DFT results

compound, system, theory, remark, result
near-interface N_O in an a-Al2O3/a-InGa3Zn2O8 stack, "a-Al2O3 side, 0.7 Å from interface 1, site with 3 Al nearest neighbors", HISS, one site in one model; a metastable level in HSE06; includes a wider rearrangement of the stack; not converged with the cell's size; an unsure charge correction; its depth differs with its charge; the same calculation in HSE06 missed its lab check, +4/+3 trap level above the valence band edge of amorphous InGa3Zn2O8 3.16 eV
interstitial O near the interface of amorphous HfO2 on amorphous InGa3Zn2O8, "3.4 Å into the amorphous HfO2 from interface 2, bonded to 2 Hf + 1 O at charge +2, bonded to 3 Hf at charge -2", TASK, one site in one model; a metastable level in HSE06; the glass itself may hold the carrier; the defect moves or rebonds away from this site; its depth differs with its charge; the same calculation in HSE06 missed its lab check, 0/-1 trap level above the valence band edge of amorphous InGa3Zn2O8 0.68 eV; 0/-2 trap level above the valence band edge of amorphous InGa3Zn2O8 0.48 eV; -1/-2 trap level above the valence band edge of amorphous InGa3Zn2O8 0.27 eV